formula	space group	system	method	remark	result
transition state of the gas-phase protolysis MoO2(acac)2 + H2O2 → MoO2(acac)(OOH) + Hacac	-	singlet path; Hacac: acetylacetone (enol), acac: acetylacetonate	ωB97X-D3(BJ)	-	r_Mo–O (breaking bond) 2.09 Å; Mo-O Mayer bond order (breaking bond) 0.45; r_H–O (breaking bond) 1.16 Å; H-O Mayer bond order (breaking bond) 0.57; length of the forming Mo–O bond 2.07 Å; Mayer bond order of the developing molybdenum–oxygen bond 0.61
a single Mn adatom on Rh(110)	-	-	transition-state theory on RPBE with PBEsol's prefactor	the same calculation in r2SCAN+rVV10 missed its lab check on barriers	hopping rate per path in the easiest direction at 25 °C 1.3e+07 s⁻¹; hopping rate per path in the easiest direction at 100 °C 1.5e+08 s⁻¹; hopping rate per path in the easiest direction at 250 °C 2.4e+09 s⁻¹; hopping rate per path in the easiest direction at 400 °C 1.1e+10 s⁻¹
perovskite SrHfO$_3$:Ce (1 Ce_Hf per 8 f.u.)	-	stress-free, space group P-1, pseudocubic axes a ≤ b ≤ c	GGA-PBEsol	the same calculation in r2SCAN+rVV10 missed its lab check	a-axis soft-mode frequency 116 cm⁻¹; soft-mode frequency along the b axis 208 cm⁻¹; soft phonon frequency for polarization along c 135 cm⁻¹; fractional soft-mode contribution to ε$_{ion}$ along a 0.10; fraction of the b-axis ionic permittivity due to the soft mode 0.12; ratio of the soft-mode dielectric strength to the ionic permittivity along c 0.14
w-aluminium nitride	-	B$_{\mathrm{Al}}$-Mg$_{\mathrm{Al}}$ complex, charge +1, spin 1, about Cs symmetry, nucleus: B with 3 N at 1.48 to 1.53 Å, part of the defect, 2.76 Å from the atom with the most spin	r2SCAN on HSE06 geometries	in a test radical the isotropic part was over 25% off the all-electron value	isotropic ¹¹B hyperfine coupling constant -0.06 MHz; dipolar hyperfine coupling T of ¹¹B (A∥ = a$_{iso}$ + 2T) 0.23 MHz
[Cr(C$_2$H$_3$N$_3$)$_2$(H$_2$O)$_4$]3+ in water	-	octahedral, quartet, ligand bound by 2 ring N, protonated at ring N ×2; ligand, in any protonation state: 1,2,4-triazole	B3LYP-D4/C-PCM with no outer waters	-	Cr–N(ring) distance 2.026 Å; shortest chromium–water bond length 1.996 Å; longest Cr–OH2 bond length 2.024 Å
the aqueous cleavage of the Zn-O bond of Zn(OH)(H2O)2-OZn(OH)(H2O)2 (a cluster model of an oxide of In, Ga, Zn or Sn, such as IGZO or ITO) by HO2⁻ (keeping its O-O bond)	-	3 further explicit waters, etchant at 1 mol/L, a path on which the metal first binds the new group	LC-ωPBE-D3(BJ)/SMD//B3LYP-D4	this method missed its lab check; the change with temperature is unreliable; the metal has fewer neighbors than in many solids, so may react far more easily than its film; the metal may hold too few waters; ωB97M-V's barriers on metals are below measured ones; forms with a further bridge, which can be much lower, were left out	log10 of the per-bond transition state theory rate in s⁻¹ at 80 °C in 1 M etchant 8.4
yttrium and tantalum co-doped HfO$_2$, antipolar orthorhombic phase (Pbca), at 6.25% and 6.25% of cation sites, respectively	-	clamped to the polar phase's (001) plane at +2% biaxial strain, in its own lowest orientation, one quasi-random Hf28Y2Ta2O64 cell	GGA-PBEsol	not checked against measurements	energy above the polar Pca2_1 film -21.3 meV per formula unit
V (vanadium metal)	#229	in tension along [100], other stresses relaxed	r2SCAN meta-GGA	past the first instability in r2SCAN	transverse strain perpendicular to the loading direction and to [010] at 7.5% tensile strain -2.4 %; transverse strain perpendicular to the loading direction and to [010] at 10% tensile strain -3.1 %; transverse strain perpendicular to the loading direction and to [010] at 12.5% tensile strain -3.8 %; transverse strain perpendicular to the loading direction and to [010] at 15% tensile strain -4.5 %; transverse strain perpendicular to the loading direction and to [010] at 17.5% tensile strain -5.2 %; transverse strain perpendicular to the loading direction and to [010] at 18.8% tensile strain -5.6 %
F on O's site in amorphous Ga-Zn oxide (Ga:Zn = 2:1)	-	at an O site originally bonded to Ga at 1.84 Å, Ga at 1.88 Å, Zn at 1.96 Å	r2SCAN meta-GGA	a learned potential made the glass; not checked against measurements; one site in one model; includes a lasting rearrangement of the glass	reaction energy ΔE for V_O (charge 0) + ½F$_2$ → filled site (charge +1) with E$_F$ at the conduction band minimum (negative if favourable) -4.72 eV; reaction energy ΔE for V_O (charge +2) + ½F$_2$ → filled site (charge +1) with E$_F$ at the conduction band minimum (negative if favourable) -5.32 eV
wurtzite ZnO with Ga on 12.5% of the cation sites and compensating vacancies on 6.25% of the cation sites	-	stress-free, one quasi-random Zn39Ga6O48 cell	r2SCAN+rVV10	-	crystal volume per cation-sublattice site 23.26 Å^3; lattice constant ratio (c/a) 1.598; u$_{avg}$ (wurtzite internal parameter) 0.3882
CaF2	Fm-3m	Na on Ca's site next to interstitial H, charge 0	r2SCAN meta-GGA	such values missed their lab check, which had only other elements	initial-state F 1s core-level shift (CLS) in binding energy vs. pristine bulk, mean over 2 atoms 1.6 Å from the defect centre 1.64 eV; initial-state F 1s core-level shift (CLS) in binding energy vs. pristine bulk, mean over 4 atoms 2.5 Å from the defect centre -0.38 eV; initial-state F 1s core-level shift (CLS) in binding energy vs. pristine bulk, mean over 2 atoms 3.1 Å from the defect centre -0.38 eV; Ca 2p E$_B$(defective) − E$_B$(pristine) in the initial-state picture for an atom 3.4 Å from the defect centre 0.27 eV; Ca 2p E$_B$(defective) − E$_B$(pristine) in the initial-state picture for an atom 3.5 Å from the defect centre 0.12 eV; initial-state F 1s core-level shift (CLS) in binding energy vs. pristine bulk, mean over 4 atoms 3.9 Å from the defect centre 0.18 eV
amorphous Ga-Zn oxide (Ga:Zn = 1:1)	-	Ga atom (with a share of the trapped electrons; neighbours O at 1.88, 1.91 and 2.00 Å; nearest metal Zn at 2.38 Å; 1.34 Å from the defect) at an O vacancy with one H 4.0 Å away (charge -1; as H on metal; the missing O was bonded to 2 Ga and 2 Zn; the metals nearest to the vacant site are Ga at 1.3 Å, Zn at 1.8 Å, Zn at 2.1 Å, Zn at 3.2 Å and Zn at 3.4 Å)	HSE06 on r2SCAN geometries	such values missed their lab check; a learned potential made the glass; metals trap two of the electrons	⁷¹Ga quadrupole coupling constant (C_Q) -27.6 MHz; η$_Q$ 0.52
gas-phase ligand exchange Pt(acac)2 + Al(CH3)2Cl → Pt(acac)Cl + Al(acac)(CH3)2	-	acac: acetylacetonate	PW6B95-D3(BJ)//ωB97X-D3(BJ)	not checked against measurements	enthalpy of reaction at 298 K 15.3 kJ/mol
amorphous In-Zn oxide (In:Zn = 2:1)	-	O atom (of a hydroxyl; neighbours Zn at 2.02 Å (which has 4 O), Zn at 2.13 Å (5 O), In at 2.24 Å (6 O); H at 0.982 Å; 0.98 Å from the defect) at interstitial H (charge +1; as a hydroxyl; nearest metals Zn at 2.3 Å, In at 2.6 Å, In at 2.6 Å, Zn at 2.6 Å and In at 2.9 Å), 1 eV broadening, energy scale calibrated to ZnO's measured peak	LAK with a full core hole on r2SCAN geometries	not checked against measurements; a learned potential made the glass	O K-edge σ$_{abs}$ at peak 1 of 2 1.50 Mb; absolute height of the 2nd of 2 peaks in the oxygen K-edge absorption spectrum 0.87 Mb
MgO	Fm-3m	B on Mg's site next to a vacancy of O, charge +1, Cs symmetry, local vibrational mode: the highest of 2, an asymmetric O-B-O stretch	r2SCAN meta-GGA	its lab check passed, but had no case like this	harmonic wavenumber ν̃ 1001 cm⁻¹; harmonic vibrational frequency with the defect's ¹¹B replaced by ¹⁰B 1034 cm⁻¹
bare Ru(0001)	-	band of the antisymmetric C-H stretch of CH3 bonded to three Ru (2 modes per cell) at the reacting site after the step SiMe3* → SiMe2* + Me* (earlier: SiMe3(NMe2) dissociates at its bond to NMe2), 1.0 nm² cell	rev-vdW-DF2	such values missed their lab check in r2SCAN+rVV10; the product may have lower forms	intensity-weighted harmonic frequency ΣI_iω_i/ΣI_i 2770 cm⁻¹